DFT results

BaMg2(PO4)2 (space group R-3) by DFT-r2SCAN -> B/G 1.38, longitudinal wave speed c_L 6.17 km/s, transverse speed of sound 3.75 km/s, average sound velocity 4.14 km/s, Debye temperature (Θ_D) 537 K, minimum lattice thermal conductivity 1.4 W/m-K
ilmenite-type NiMnO3 (space group R-3) by r²SCAN+U -> electron effective mass 4.30 m0